First-principles data

cesium copper zinc selenide (CsCuZnSe2) (space group #67) was studied in optB88-vdW (remark: doubtful: it includes the strain energy of another functional's geometry), where its formation enthalpy equals -0.77 eV atom⁻¹.

Within PET-OMat-S (machine-learned potential), intermetallic Nb4CoNi7 (space group #164) is found to have a B_0 of 198 GPa.

An In-on-Sb substitution (In_Sb) in BaSbAs2 (space group #12) (1 of 8 replaced) was studied in r2SCAN+SOC, where its near-Fermi-level density of states (DOS, window half-width ≈ 0.4 eV) equals 0.173 states/eV per atom.

Within DFT (PBEsol), intermetallic Co2Ag2Cu(11-20) surface (space group #160) (6.6 Å thin film) is found to have a surface formation energy of 1.44 J m⁻².

barium strontium cobalt oxide (BaSrCo3O5) (space group #44) was studied in HSE06 hybrid DFT, where its highest spin moment of any atom equals 2.635 μB.

MgCd2STe2 (space group #71) was studied in r2SCAN meta-GGA, where its mean atomic volume equals 25.0 Å3/atom.

intermetallic Au5Zn2(110) surface (space group #15) (9.1 Å thin film) was studied in r2SCAN+SOC, where its theoretical energy band gap equals 0.00 eV.

Within r2SCAN+rVV10, a (010) slab of iron antimonide (FeSb2) (space group #58) (9.6 Å thin film) (remark: doubtful: it includes the strain energy of another functional's geometry) is found to have a surface formation energy of 0.97 J m⁻².

The (100) surface of Ga2O3 (space group Pbcn) (14.7 Å film) was studied in HSE06 hybrid DFT, where its average nearest-neighbor distance ⟨d_NN⟩ equals 1.909 Å, its film thickness (nucleus to nucleus) equals 13.18 Å and its shortest interatomic distance equals 1.842 Å.

Within HSE06 hybrid DFT, In2STe2(100) surface (space group #44) (8.7 Å thin film) is found to have a theoretical energy band gap of 2.28 eV.

Within MS-PBEl, a vanadium-on-Zr substitution (13-fold site) in intermetallic Zr3AgZn2 (space group #123) (1 of 12 replaced) is found to have a near-Fermi-level density of states (DOS, window half-width ≈ 0.4 eV) of 0.854 states/eV per atom, a spin polarization around the Fermi energy of 1.21 % and a highest spin moment of any atom of 2.139 μB.

Within r2SCAN meta-GGA, intermetallic W5Mo(110) surface (space group #12) (12.0 Å thin film) is found to have a work function Φ of 4.07 eV.